Simulation summary

[r²SCAN+rVV10] SbSiSe3 (R-3), (0001) surface: IP = 5.39 eV
[AMSET without the carriers' screening of phonons (r²SCAN's bands fitted to HSE06's, with spin-orbit coupling)] Pt4SnGe3Te4 (R3, no. 146), temperature: 300, bands: hse06, carriers: holes, doping: 19: p-type carrier mobility at room temperature computed with AMSET = 1156 cm2/V·s, AMSET-calculated p-type mobility at room temperature along the axis with the second-highest mobility = 1101 cm2/V·s, fraction of hole scattering due to polar phonons in the pure crystal at room temperature = 88 %, inverse hole lifetime due to polar phonons in the impurity-free crystal at room temperature = 6.1 per ps, μp from AMSET at room temperature and 10¹⁹ holes/cm³ = 728 cm2/V·s, hole conductivity σp from AMSET (10¹⁹ holes/cm³, 300 K) = 1167 S/cm